First-principles data

crystal	space group	case	theory	remark	result	experiment
B2 BeCo	-	-	DFT (PBE)	-	theoretical density 6.482 g/cc; average nearest-neighbor distance 2.244 Å; a-axis lattice constant 2.592 Å; average distance from the Be site to its 8 nearest neighbors 2.244 Å	density 6.307 g/cm³ (X-ray density), a = 2.61 Å (CsCl type, 298 K)
TiSiO4	Cmmm	-	DFT (PBE)	-	longest Ti bond length in the first coordination shell 2.020 Å	-
ordered InSe0.5S0.5	-	isolated sheet	revPBE+D3(BJ)	-	lowest optical phonon frequency at Γ (imaginary shown as negative) 36.99 cm⁻¹	-
SnCdSe2	-	isolated sheet, uniaxially strained by +1.5% along a shortest lattice vector	DFT (PBEsol)	doubtful	VBM depth below vacuum 5.45 eV	-